bilayer of α-In2Se3 (fourfold side down) on α-In2Se3 (fourfold side up) with its upper layer shifted 5/12 of the cell's long diagonal from AcBbA AbBcA stacking, at -1% biaxial strain, sites lettered from the bottom, anions in capitals, AcBbA BcCaB is at 1/3 by r²SCAN+rVV10 (remark: not checked against measurements; a layer's own planes slip at some shifts, so it may keep its form only by symmetry) -> energy relative to AcBbA BcCaB stacking 9.23 meV per unit cell, interlayer spacing between the facing atomic planes 3.204 Å, electrostatic potential step (vacuum above minus below) -1.9 mV